Calculated properties

At the RS-DDH level, post-aragonite strontium carbonate [Pmmn, orthorhombic] shows a computed energy band gap of 8.01 eV. According to MGGAC, AuCu<sub>6</sub>In [P-6m2, hexagonal] has a computed energy band gap of 0.00 eV. At the HSE level, BiCa<sub>2</sub>SbSeSr<sub>2</sub> [I4mm, tetragonal] (keeping the Ba<sub>2</sub>Ca<sub>2</sub>SbBiSe lattice) shows a computed energy band gap of 1.14 eV. According to GGA-PBEsol, Mn$_{2}$IrCo$_{2}$CuAl$_{2}$ [P-4m2, No. 115] (P-4m2 ordering, 100% unlike pairs) has a computed energy band gap of 0.00 eV.